Simulation summary

HSE06+D3(BJ)//r2SCAN+rVV10 gives a 2-atom nickel nucleus on the clean MgO(100) surface (adsorption only, no surface reaction) (remark: the same calculation in r2SCAN+rVV10 missed its lab check) an energy of the heaped or upright form less the flat-lying form of 0.53 eV.
DFT (PBEsol) predicts that W6/Ir(111) (adsorption only, no surface reaction) (remark: the same calculation in r2SCAN+rVV10 missed its lab check; a larger cell may hold a lower, longer shape) has an energy of the heaped or upright form less the flat-lying form of 0.82 eV.